Ba2PtSe (P4/mmm, no. 123)
functional: DFT-PBEsol
volume per atom: 33 Å³ per atom

ScLi2Sb (P4/mmm)
functional: PET-OMAD-S (machine-learned potential)
elastic modulus C44: 38.23 GPa
Poisson's ratio (Voigt–Reuss–Hill average): 0.152
polycrystalline longitudinal elastic wave velocity v_l: 4.977 km s⁻¹
transverse sound velocity v_t of the polycrystalline aggregate: 3.187 km s⁻¹
Debye temperature from elastic constants: 386.8 K

In3BP3Sb (P3m1), on the lattice of Ga3BP3Sb
functional: hybrid DFT (HSE06)
lowest ω_opt(Γ) (< 0 if imaginary): -87.72 cm⁻¹

Ba2ZrPbO6 (Fm-3m, no. 225)
functional: DFT (LDA)
volume per atom: 15 Å³ per atom